Within r2SCAN+U+rVV10, MoBr$_{2}$Cl$_{2}$ [C2/m, no. 12] is found to have a mean spins with what they induce (Mo) of 2 μB. Within r²SCAN, Ru$_{2}$Ta$_{2}$Y [I4/mmm, no. 139] is found to have a shear modulus of 44.2 GPa, a Young's modulus of 122 GPa, a Poisson ratio of 0.38, a density of 10.8 g/cm³, a hydrostatic bulk modulus of 166 GPa and a universal anisotropy index of 0.50. AgAsS$_{2}$O$_{8}$ [R$\bar{3}$, no. 148] was studied in r²SCAN, where its mean electron effective mass equals 0.82 m_e. Zn$_{4}$Pb$_{2}$Ba$_{4}$B$_{14}$O$_{31}$ [P1, no. 1] was studied in r²SCAN, where its volume equals 12.4 Å³/atom. Within r²SCAN, PdCoLaSb$_{2}$ [P4/nmm, no. 129] is found to have a computed band gap of 0.00 eV. Pt$_{9}$MnCr$_{2}$ [P4/mmm, no. 123] was studied in r²SCAN, where its formation energy equals -0.40 eV/atom. Within r²SCAN, half-Heusler PtMgSb is found to have a mean Bader charge (Mg) of 1.63 e, a mean Bader charge (Pt) of -1.73 e and a mean Bader charge (Sb) of 0.10 e. Sn$_{2}$Ba [P6$_{3}$/mmc, no. 194] was studied in r²SCAN, where its plasma frequency equals 1.02 eV, its rms Fermi velocity equals 3.83 ×10⁵ m/s, its resistivity times mean free path equals 195 ×10⁻¹⁶ Ω m², its lowest plasma frequency equals 0.83 eV, its highest plasma frequency equals 1.10 eV and its resistivity times mean free path along best axis equals 170 ×10⁻¹⁶ Ω m². Within r²SCAN, AlCu [C2/m, no. 12] is found to have a mean Bader charge (Cu) of -1.13 e and a mean Bader charge (Al) of 1.13 e. W$_{2}$Rb$_{2}$O$_{7}$ [Pbam, no. 55] was studied in r2SCAN shifted to the HSE06 gap, where its refractive index at 589 nm (along a) equals 2.16, its refractive index at 589 nm (along b) equals 2.01 and its refractive index at 589 nm (along c) equals 2.17. Within r²SCAN, Sc4Pt2In [P63/mmc] is found to have an absorption of a small sphere in water (400 to 700 nm) of 22 μm²/μm³ and an absorption of a small sphere in water (700 to 1350 nm) of 6.0 μm²/μm³. ThAl$_{2}$Ba$_{3}$O$_{8}$ [P$\bar{3}$m1, no. 164] was studied in r2SCAN shifted to the HSE06 gap, where its onset of direct absorption at 1 per μm equals 5.39 eV, its computed onset above band gap equals 0.06 eV, its onset of direct absorption at 10 per μm equals 6.30 eV, its direct absorption at 589 nm equals 0.00 per μm and its efficiency of an ideal solar cell 0.5 μm thick by direct absorption equals 0.0 %. Within r2SCAN+rVV10, C20H12F4N2 [P21/c] is found to have a mean Bader basin volume (C) of 9.7 Å³, a mean Bader basin volume (H) of 6.3 Å³, a mean Bader basin volume (N) of 16.5 Å³ and a mean Bader basin volume (F) of 15.4 Å³. Within r²SCAN, ScMnN$_{2}$ [C2/m, no. 12] is found to have a mean electron effective mass of 0.78 m_e. Within r2SCAN+rVV10, Rb2Y2PaSe6 [C2/m] is found to have a magnetisation of 0.032 T. MnBiSe$_{2}$I [C2/m, no. 12] was studied in r2SCAN+rVV10, where its sizes of spin moments (with spin-orbit coupling, Mn) equals 4.38 μB.